Simulation summary

a-InGaZnO$_4$ obtained at a quenching rate of 270 K ps⁻¹, Ga atom (bonded to 4 O; 3.22 Å from the defect) at an O vacancy holding one H (charge +1; as H on metal; the missing O was bonded to 1 In, 1 Ga and 2 Zn; nearest metals Ga at 1.9 Å, Zn at 2.0 Å, In at 2.1 Å, Zn at 2.6 Å and Ga at 3.5 Å)
functional: r2SCAN
remark: not checked against measurements; a learned potential made the glass; without the cell's charged background, about 0.2 eV higher per unit of positive charge; with the core hole its sign may differ
initial-state Ga 1s binding-energy shift (relative to its element's mean in the defect-free film): -0.27 eV
initial-state Ga 1s binding-energy shift (relative to the same atom without the defect): -0.04 eV